Formula	System	Functional	Remark	Result
(0001)-oriented wurtzite Al₀.₆₇Sc₀.₃₃N between short-circuited silicon-terminated CoSi₂(111) electrodes	8 cation planes thick, ordered alloy with zigzag chains of the rarer cation, fluorite-type CoSi2 strained to fit the film, abrupt single-domain model, polarized from bottom to top, with one N vacancy in the outermost layer at the bottom interface, one per 83 Å², neutral cell	PBEsol with a finer k-mesh on r2SCAN+rVV10 geometries	not checked against measurements; an electrode reconstructed	formation energy of a vacancy with respect to N₂ at 0 K, without correction 2.52 eV
Pca2_1 Hf₀.₅Zr₀.₅O₂(111) ferroelectric capacitor with Ir(111) electrodes under short-circuit boundary conditions	6 cation planes thick, ordered alloy, fcc Ir strained to fit the film, abrupt single-domain model, polarization counted from cubic fluorite, polarized from bottom to top, with one O vacancy just under cation plane 2 from the bottom (by its place in the cubic fluorite), on a site that is fourfold in the bulk, one per 45 Å², neutral cell	PBEsol with a finer k-mesh on r2SCAN+rVV10 geometries	not checked against measurements; includes a local reversal of the film's polarization	formation energy of a vacancy with respect to O₂ at 0 K, without correction 4.06 eV